Calculated properties

Compound; Space group; Case; Theory; Remark; Result
bare monoclinic HfO2(-111); -; "band of the symmetric N-C stretch of CH3 bonded to N (mixed with the Si-O stretch of O bonded to two Hf and Si; the higher in wavenumber of 2 such; one mode per cell) at the reacting site after the step SiMe2(NMe2)2 → SiMe2(NMe2)* + NMe2*, 1.3 nm² cell"; DFT-PBEsol; the product may have lower forms; average interatomic distance in the bonds that stretch 1.445 angstrom
the aqueous equilibrium [Ru(H2O)6]²⁺ + C10H12N2O8⁴⁻ ⇌ [Ru(C10H12N2O8)(H2O)]²⁻ + 5 H2O; -; ligand, in any protonation state: ethylenediaminetetraacetate; PBE0-D3(BJ)/SMD//B3LYP-D4 with 12 explicit outer waters; "the same calculation in ωB97M-V/SMD missed its lab check; the method's mean absolute error on like measurements is 3.3 log units; a structure keeps a stray imaginary mode"; decadic logarithm of the complexation constant at 25 °C 44.5
OH-terminated anatase TiO2(001) (4.7 terminal OH nm⁻²); -; "C atom (in C4H11O3Ti; bonded to 2 H, O and C; one of 2 alike) of the adsorbed product of the step O-Ti(OEt)3* + H2O → O-Ti(OH)(OEt)2* + EtOH (earlier: Ti(OEt)4 monomer binds at O-H and loses OEt as EtOH), θ = 0.78 nm⁻²"; r2SCAN ΔSCF on r2SCAN+rVV10 geometries; "not checked against measurements; the real surface's full reconstruction is left out; the product may have lower forms"; "core-level C 1s binding-energy shift (relative to C bonded to 2 H, O and C in gaseous Ti(OEt)4) -0.29 eV; initial-state part of the C 1s shift (relative to C bonded to 2 H, O and C in gaseous Ti(OEt)4) 0.68 eV; final-state (screening) part of the C 1s shift (relative to C bonded to 2 H, O and C in gaseous Ti(OEt)4) -0.97 eV"
clean GaAs(110) surface; -; "O atom (in H2O; bonded to 2 H, and to Ga of the surface; donating an H bond to O) of reacted H2O2 (split into H2O (on Ga) and O (on As and Ga)), θ = 0.74 nm⁻²"; r2SCAN ΔSCF on r2SCAN+rVV10 geometries; "not checked against measurements; other products may be lower"; "O 1s core-electron binding energy shift (ΔCEBE) from the O with bonded neighbours H and O in H2O2 vapour -2.37 eV; O 1s CLS, initial-state component, relative to O bonded to H and O in H2O2(g) 0.20 eV; final-state (core-hole screening) contribution to ΔE_B(O 1s), ref. O bonded to H and O in gaseous H2O2 -2.57 eV"
bare RuAl(110); -; ordered monolayer of the amine C6H7N (R-NH2 → RNH2*, R = phenyl), 3.19 molecules per nm², 2 per cell; optB88-vdW on rev-vdW-DF2 geometries; "not checked against measurements; r2SCAN+rVV10's magnetism here may be an artefact; noisy by about 0.05 eV"; bare-substrate work function 4.92 eV
Mg impurity at the Σ5 (310)[001] symmetric tilt grain boundary in face-centered cubic Ir; -; 1 solute atom per 0.94 nm²; RPBE; the same calculation in r2SCAN missed its lab check; E_seg,min (from a bulk Ir substitutional site, negative if bound) -0.67 eV
supported Pt_5 cluster on the θ-TaN(0001) surface with a complete NH layer in the next N positions; -; unreacted on the surface; r2SCAN+rVV10; "this method missed its lab check; a lower flat form between the capping groups may have been missed; a larger cell may hold a lower, longer shape; rests on an intact structure that is metastable against reacting with the surface; the program warned about an electronic state; the slab's magnetism may be an artefact; an idealized termination"; total energy difference, heaped or upright configuration minus flat-lying configuration -1.45 eV
Ru(dmbd)(CO)3* → Ru(CH3C(CH2)C(CH2)CH2)(CO)3* + H* on Ru(10-15) at 5.9 NH per nm² precoverage; -; 1.69 nm² cell, dmbd: 2,3-dimethylbutadiene; rev-vdW-DF2; "the barrier may be far too high, as the path may not begin at the reactant's lowest pose; the layer rearranges into a higher form than its reference, and a lower one may exist; the search may have missed a lower arrangement of the layer; further bonds break past the saddle"; "C–H distance in the transition state, breaking bond 1.46 angstrom; transition-state imaginary-mode wavenumber with immobile slab atoms, sign dropped 708 cm-1; Bader charge on the adsorbate in the transition state (net) -1.35 e; ZPVE correction to the forward barrier height -0.17 eV"
ZnO (P63mc) with P on 2.78% of the Zn sites (1.2×10²¹ cm⁻³); -; periodic array of neutral dopants, at the undoped r2SCAN lattice, site symmetry m, no spin-orbit coupling; DFT (r2SCAN); "not checked against measurements; another form is close in energy, and other methods may prefer it"; "doping-induced energy shift of the bottom level of the split CB edge manifold -0.966 eV; spectral weight of the lowest level formed by splitting of the conduction band edge E_c 21 %; doping-induced energy shift of the second level from the bottom of the split CB edge manifold 0.291 eV; spectral weight carried by the second-lowest level arising from the conduction-band-edge splitting 71 %"
AlAs; -; O-on-As substitution next to a missing Al atom, charge -2, atom: Al with 1 O at 1.91 Å and 3 As at 2.48 to 2.52 Å, 1.9 Å from the defect; r2SCAN ΔSCF; "such values missed their lab check, which had only other elements; one k-point can split like atoms by about 0.3 eV"; "E_B(Al 2p) − E_B(Al 2p, perfect crystal) 0.49 eV; Al 2p BE shift due to initial-state effects, relative to the perfect lattice 0.33 eV; final-state contribution to the Al 2p core-level shift relative to the perfect crystal 0.16 eV"
low quartz (SiO2); -; C-on-O substitution next to a Sn-on-Si substitution, minimum-energy configuration at every charge state; DD-r2SCAN; "the supercell may bias an open shell's anisotropy; not checked against measurements"; "lowest diagonal component of the elastic dipole tensor in its principal axes, for charge state -1 and a Fermi level at the valence band edge (positive if it swells the crystal) 1.6 eV; second-largest principal value of the elastic dipole tensor P_ij at q = -1 with the Fermi level at the valence band edge (positive sign for expansion) 4.4 eV; maximum principal elastic dipole, charge -1, E_F − E_VBM = 0 (positive for expansion) 11.5 eV"
rearranged form of bare C54-TiSi2(001), after adsorbing 15.3 S per nm²; -; removal of one surface atom as SiS(g), 1.57 nm² surface cell; r2SCAN+rVV10; "not checked against measurements; a rebuilt layer, which a real surface needn't reach; an upper bound"; ΔE_rem (minimum over sites found, any ligands supplied by the surface) 3.20 eV
Ni2Si; Pnma, #62; La diffusion by exchange with a vacancy, Ni sublattice, paired with V_Ni, lattice parameters b < a < c; optB86b-vdW on r2SCAN geometries; "the same calculation in r2SCAN missed its lab check; the whole cell distorts, so it may depend on the cell's size"; activation energy of diffusion at a fixed vacancy concentration 0.71 eV
bilayer of GaSe-type Ga2SSe (Se-Ga-Ga-S from the bottom) on ZrS2 with its upper layer shifted 1/6 of the cell's long diagonal from AbC CaaC stacking; -; notation read upward, anions as capital letters, coherently strained to a shared lattice, AbC-AbbA at 1/3; r2SCAN+rVV10; not checked against measurements; "energy relative to AbC AbbA stacking 43.67 meV per unit cell; interlayer spacing d (between the facing atomic planes) 3.469 angstrom; electrostatic potential jump from the vacuum below to the vacuum above -94.6 mV"
Al3Ta; I4/mmm, #139; D0₂₂, uniaxial tension along [111], other stresses relaxed; DFT (r2SCAN); -; "d(Ta–Al) of the most stretched bond at tensile strain ε = 0% 2.861 angstrom; d(Ta–Al) of the most stretched bond at tensile strain ε = 1% 2.883 angstrom; d(Ta–Al) of the most stretched bond at tensile strain ε = 2.5% 2.916 angstrom; d(Ta–Al) of the most stretched bond at tensile strain ε = 5% 2.974 angstrom; d(Ta–Al) of the most stretched bond at tensile strain ε = 7.5% 3.031 angstrom; d(Ta–Al) of the most stretched bond at tensile strain ε = 10% 3.090 angstrom"
interstitial O near the interface of amorphous Al2O3 on amorphous InGaZnO4; -; 5.0 Å into the amorphous Al2O3 from interface 2, bonded to 1 O at charge +2, bonded to 3 Al at charge -2; hybrid DFT (HSE06); "one site in one model; its depth differs with its charge"; "spin-only total magnetic moment of the supercell, charge state -1 1 μ_B; minimum bond length at the O atom (O–Al bond), charge state -1 1.751 angstrom; atomic charge of O in the intrinsic atomic orbital basis, charge state -1 -0.92 e; largest atomic Hirshfeld spin population, on O, charge state -1 0.56 μ_B"
wet-etch step in which OH⁻(aq) cleaves the Si-Si bond of SiF3-SiF3 (cluster model of Si); -; with 3 extra explicit water molecules and 1 M etchant, via an associative route; B3LYP-D4/C-PCM; this method missed its lab check; Gibbs free energy rise ΔG (25 °C, between the two barrier-defining points of ωB97M-V) 33.5 kJ mol⁻¹
gas-phase reaction Zr(OMe)4(NMe3) → Zr(OMe)4 + NMe3; -; -; ωB97M-V//PBE0-D3(BJ); not checked against measurements; "Δ_rG (298 K, 1 bar) 26 kJ mol⁻¹; Δ_rG (500 K, 1 bar) -6 kJ mol⁻¹; Δ_rG (700 K, 1 bar) -38 kJ mol⁻¹"
a-In–Ga–Zn–O with cation ratio In:Ga:Zn = 2:3:1; -; "O atom (of a hydroxyl; neighbours Zn at 2.18 Å (which has 6 O), In at 2.20 Å (3 O), In at 2.28 Å (6 O); H at 1.001 Å; 1.0 Å from the defect) at interstitial H (charge -1; as a hydroxyl; nearest metals Zn at 2.2 Å, In at 2.4 Å, In at 2.6 Å, In at 2.8 Å and Ga at 3.3 Å)"; r2SCAN ΔSCF; "a learned potential made the glass; metals trap two of the electrons, and in HSE06 such forms are almost never as stable as charge +1; without the cell's charged background, about 0.2 eV higher per unit of positive charge"; O 1s core-level shift (CLS) from the mean O binding energy in the pristine film 0.82 eV
amorphous Ta3N5; -; reaction Ta-N + NH3 → Ta-NH2 + H-N of one molecule with one Ta-N bond, at one 2.04 Å bond picked as typical, with the attacked Ta bonded to 6 N, and the leaving N to 4 Ta at angles of 99°, 112° and 127° to the bond; transition-state theory on r2SCAN+rVV10; "not checked against measurements; a learned potential made the glass; other bonds change too; may be several orders of magnitude too high; the search is unsure in glasses with a metal; the attacked bond doesn't fully break; no tunnelling or back reaction"; decadic logarithm of the rate in s⁻¹, normalised per bond, with the dissolved molecules in equilibrium with 1 bar of gas at 25 °C -42.5
gaseous TaBr4; -; name: tantalum tetrabromide; binary-encounter-Bethe (BEB) theory on G0W0 levels//ωB97X-D3(BJ); not checked against measurements; "total electron-impact ionization cross section Q_ion(50 eV) 21.5 Å²; total electron-impact ionization cross section Q_ion(70 eV) 21.7 Å²; total electron-impact ionization cross section Q_ion(100 eV) 20.3 Å²; total electron-impact ionization cross section Q_ion(200 eV) 15.2 Å²; total electron-impact ionization cross section Q_ion(500 eV) 8.51 Å²; total electron-impact ionization cross section Q_ion(1000 eV) 5.06 Å²"
intermediate in the aqueous oxidation of the Si-Si bond of Si(NH2)3-SiH3 (a cluster model of silicon-rich nitride) by peracetic acid; -; "3 further explicit waters, etchant at 1 mol/L, multistep oxidation; at this point: adduct"; B3LYP-D4/C-PCM; -; "Si(central)–Si(leaving) bond length 2.372 angstrom; length of the new Si-O bond 1.817 angstrom; angle θ between the newly formed bond and the bond to the leaving group (LG) 83 deg"
single W adatom on bare WC(0001), ending in W; -; -; r2SCAN+rVV10; this method missed its lab check on metal adatoms; energy change on adsorbing an isolated atom on the surface (negative if bound) -6.129 eV
precursor complex of the gas-phase O-atom transfer NiCl2 + N2O → NiOCl2 + N2; -; triplet state; ωB97X-D3(BJ); -; "entropy with respect to the infinitely separated reactants (298 K, 1 bar) -111.7 J/(mol K); sum of Hirshfeld atomic charges Σq over the fragment from reactant 1 -0.16 e; net unpaired spin population on the atoms from the first reactant 1.96"
clean β-Si3N4(0001) surface; -; "C atom (in C4F5; bonded to 2 F and 2 C) of reacted octafluorocyclobutane (split into C4F5 (on N and Si) and 3 × F (on Si)), θ = 0.67 nm⁻²"; r2SCAN on r2SCAN+rVV10 geometries; "the surface is metastable, as it has a lower form; other products may be lower"; Bader effective charge of carbon in the ground state 0.98 e
diamond (C); -; substitutional Co, charge +1, atom: C with 4 C at 1.51 to 1.55 Å, 2.6 Å from the defect; HSE06 ΔSCF on r2SCAN geometries; "such values missed their lab check; one k-point can split like atoms by about 0.3 eV"; E_B(C 1s) − E_B(C 1s, perfect crystal) 0.85 eV
aqueous cleavage of the Si-N bond of Si(OH)2F-NHSiH3 (a cluster model of silicon nitride) by the HO2⁻ anion with its O-O bond intact; -; with 3 extra explicit water molecules and 1 M etchant, via an associative route; B3LYP-D4/C-PCM; "this method missed its lab check; ωB97M-V's Si-N barriers are far below those from measured etch rates"; Gibbs free energy rise ΔG (25 °C, between the two barrier-defining points of ωB97M-V) 50.6 kJ mol⁻¹
surface reaction HCOOH* → COOH* + H* over Rh(111) at a Me-amd coverage of 2.5 per nm²; -; 1.57 nm² cell, Me-amd: N,N'-dimethylacetamidinate; RPBE//rev-vdW-DF2; "the barrier may be too high, as the path starts above the reactants' lowest state; the clean surface's value is doubtful; the clean surface's cell may differ in width"; change in apparent activation energy relative to the clean surface, both measured from the gas phase 0.18 eV
Al(N(CH3)2)3 adsorbed on Al-terminated θ-CuAl2(001) precovered with 21.9 Cu per nm²; -; 1.83 nm² cell; optB88-vdW//rev-vdW-DF2; "the same calculation in rev-vdW-DF2 missed its lab check on clean surfaces; the surface itself rearranges; the layer has a lower arrangement that the search missed; the layer is metastable"; "adsorption energy (negative values indicate binding) -3.06 eV; adsorption energy relative to that on the clean surface (positive = destabilized) -0.27 eV"
hexagonal La2O3; P-3m1; C on La's site, net spin 1 μB at charge -4 and 0 μB at charge -5; DFT (r2SCAN); "the same atoms are lower as another defect; an unsure charge correction"; "configuration-coordinate difference ΔQ between the q = -4 and q = -5 equilibrium geometries 4.10 amu^½ Å; largest atomic displacement between the -4 and -5 charge states 0.39 angstrom"
MnCl2 (10-14) surface; -; reaction Mn* + 2 Cl* + 2 SMe2(g) → Mn vacancy + MnCl2(SMe2)2(g) at a top Mn atom (originally bonded to 5 Cl), 1.58 nm² surface cell; HSE06-D3(BJ)//r2SCAN+rVV10; not checked against measurements; overall reaction energy per atom removed 1.18 eV
H interstitial in amorphous In-Ti-O (In:Ti = 5:1); -; charge state q = +1, hydroxyl with r(O–In) = 2.11, 2.17, 2.28 Å and r(H···O) = 1.54 Å to the next O; DFT (r2SCAN); "a learned potential made the glass; this method's wavenumbers just missed their lab check"; "O-H stretching vibration wavenumber without anharmonic correction 2844 cm-1; O–H distance 1.008 angstrom; Bader charge of H 0.63 e"